## diamond (C), point defect Liᵢ, charge-neutral, 1 unpaired spin
HSE06 hybrid DFT results
remark: from a small supercell, whose images affect the defect strongly
nearest-neighbor Li–C distance (2 C atoms): 1.61 Å
Li–C stretching force constant for the 2 nearest C neighbors: 17.1 eV/Å²
d(Li–C) for the 3rd–4th nearest C atoms: 1.68 Å
radial force constant per pair for the 3rd to 4th shortest Li–C distances: 13.1 eV/Å²
separation between lithium and its 5th closest neighboring carbon atom: 1.77 Å
k_stretch(Li–C) for the 5th nearest C: 8.7 eV/Å²